DFT results

According to GGA-PBE, a free-standing 2D crystal of Sn3H has a density of states within about 0.2 eV of the Fermi level of 0.027 states/eV per atom. At the GGA-PBE level, zinc silicon phosphide (ZnSiP2) in P3m1 shows a density of states within about 0.2 eV of the Fermi level of 0.212 states/eV per atom and a mean Fermi velocity of 3.367 10⁵ m/s. At the GGA-PBE level, the (0001) surface of Hf3Sc in P63/mmc (7.6 Å film) shows a density of states within about 0.2 eV of the Fermi level of 1.891 states/eV per atom. At the r²SCAN level, the (110) surface of B2 nickel monoaluminide in Pm-3m (10.2 Å film) shows a density of states within about 0.2 eV of the Fermi level of 0.487 states/eV per atom. According to BLYP, the (11-20) surface of Ga2CO in P3m1 (6.7 Å film) (remark: doubtful) has a density of states within about 0.2 eV of the Fermi level of 0.088 states/eV per atom. According to r²SCAN, a (11-20)-oriented slab of AlCaSi (about 10 Å thick (on the ordered crystal's own axes), with Sr for the outermost Ca) has a density of states within about 0.2 eV of the Fermi level of 0.385 states/eV per atom. At the PBE+D3(BJ) level, LaCeTe6 in Amm2 (remark: doubtful) shows a density of states within about 0.2 eV of the Fermi level of 0.757 states/eV per atom and a spin polarisation near the Fermi level of 64.55 %. According to GGA-PBE, the (110) surface of Zn2AuNi2Ti in P4mm (8.4 Å film) has a density of states within about 0.2 eV of the Fermi level of 0.682 states/eV per atom, a spin polarisation near the Fermi level of 2.56 % and a largest spin moment on one atom of 0.146 μB. At the GGA-PBE level, the (100) surface of ordered W0.4Mo0.6 in C2/m (12.8 Å film) shows a density of states within about 0.2 eV of the Fermi level of 0.722 states/eV per atom. At the GGA-PBEsol level, the (110) surface of PbCdNa2 in F-43m (8.0 Å film) shows a density of states within about 0.2 eV of the Fermi level of 0.474 states/eV per atom. At the revPBE level, a (0001) film of LaAu3 (about 7 Å thick, with Cd for the outermost La) shows a density of states within about 0.2 eV of the Fermi level of 0.290 states/eV per atom. According to DFT-LDA, a (100)-oriented slab of NiTiSi2 (about 8 Å thick (on the ordered crystal's own axes)) has a density of states within about 0.2 eV of the Fermi level of 0.457 states/eV per atom.